Simulation summary

With r2SCAN meta-GGA, we obtain for an isolated [110] wire in vacuum, 0.57 nm in diameter, of AlIr (#221) (8 atoms/cell, cell formula Al<sub>4</sub>Ir<sub>4</sub>) (remark: this method missed its lab check on elements' work functions; counted from a Fermi level inside its gap) a work function of 4.64 eV.